Task: estimate the r²SCAN result for TiFe₂Zn (P4/mmm).
Answer: colour CIELAB (L*) 80, colour CIELAB (a*) -3, colour CIELAB (b*) 5 and colour CIELAB (C*) 6

Task: estimate the r²SCAN result for L12 PuAl₃.
Answer: colour CIELAB (L*) 78, colour CIELAB (a*) -1, colour CIELAB (b*) 1 and colour CIELAB (C*) 1

Q: What does r²SCAN give for TiTa₂Pd (P4mm)?
A: The colour CIELAB (L*) is 82, the colour CIELAB (a*) is -1, the colour CIELAB (b*) is 7 and the colour CIELAB (C*) is 7.

Task: estimate the r²SCAN result for Rb₂CdNpO₆ (Fm3̄m).
Answer: colour CIELAB (L*) 49, colour CIELAB (a*) 1, colour CIELAB (b*) -16 and colour CIELAB (C*) 16